Calculated properties

When the gas-phase dissociative ionization e⁻ + TiCl3(OEt) → TiCl3 + OEt⁺ (rearranged) + 2 e⁻ is calculated with ωB97M-V//ωB97X-D3(BJ) (remark: not checked against measurements), the 0 K thermochemical threshold energy is 10.10 eV.

We ran PBE0-D3(BJ)//ωB97X-D3(BJ) on the gas-phase dissociative electron attachment e⁻ + Mo(NtBu)(OH) → Mo(NtBu) + OH⁻ (remark: not checked against measurements; a ground state's spin is unsure) and found that its 0 K thermochemical threshold energy is 3.63 eV.

When the gas-phase ion-pair formation e⁻ + Ge2H6 → GeH3⁺ + GeH3⁻ + e⁻ is calculated with ωB97M-V//ωB97X-D3(BJ) (remark: not checked against measurements), the 0 K thermochemical threshold energy is 9.17 eV.

We ran ωB97M-V//ωB97X-D3(BJ) on the loss of Cl⁻ from CoHCl on gas-phase electron attachment to leave neutral CoH (remark: not checked against measurements) and found that its 0 K thermochemical threshold energy is 0.34 eV.

We ran B2GP-PLYP-D3(BJ)//ωB97X-D3(BJ) on dissociative ionization of gas-phase RhH(CO)₂ by electron impact to give Rh(CO)₂⁺ + H + 2e⁻ (remark: not checked against measurements; a ground state's spin is unsure) and found that its 0 K thermochemical threshold energy is 10.81 eV.

When the gas-phase dissociative electron attachment e⁻ + HfF3(NMe2) → HfF3 + NMe2⁻ is calculated with ωB97M-V//ωB97X-D3(BJ) (remark: not checked against measurements), the 0 K thermochemical threshold energy is 3.66 eV.

When the gas-phase dissociative ionization e⁻ + Ti(CH2SiMe3)Cl3 → TiCl3 + CH2SiMe3⁺ (rearranged) + 2 e⁻ is calculated with PBE0-D3(BJ)//ωB97X-D3(BJ) (remark: not checked against measurements), the 0 K thermochemical threshold energy is 8.74 eV.

We ran B2GP-PLYP-D3(BJ)//ωB97X-D3(BJ) on the gas-phase dissociative ionization e⁻ + tBu-amd → CH3C(N)NC(CH3)3 + tBu⁺ + 2 e⁻ (parent molecule: the neutral radical of the N,N'-di-tert-butylacetamidinato ligand) (remark: not checked against measurements) and found that its 0 K thermochemical threshold energy is 9.49 eV.

When the loss of F⁻ from ScFCl₂ on gas-phase electron attachment to leave neutral ScCl₂ is calculated with ωB97M-V//ωB97X-D3(BJ) (remark: not checked against measurements; unsure, as CCSD(T) disagrees), the 0 K thermochemical threshold energy is 3.34 eV.

When dissociative electron capture by ZrCl₂(NH₂)₂ in the gas phase giving ZrCl₂(NH₂) + NH₂⁻ is calculated with r2SCAN-D4//ωB97X-D3(BJ) (remark: not checked against measurements), the 0 K thermochemical threshold energy is 3.53 eV.

When the gas-phase ion-pair formation e⁻ + GeH2(NMe2)2 → GeH(NMe2)2⁺ + H⁻ + e⁻ is calculated with ωB97M-V//ωB97X-D3(BJ) (remark: not checked against measurements), the 0 K thermochemical threshold energy is 8.49 eV.

When the gas-phase dissociative electron attachment e⁻ + ReO2H → Re(O)H + O⁻ is calculated with r2SCAN-D4//ωB97X-D3(BJ) (remark: not checked against measurements; a ground state's spin is unsure), the 0 K thermochemical threshold energy is 5.59 eV.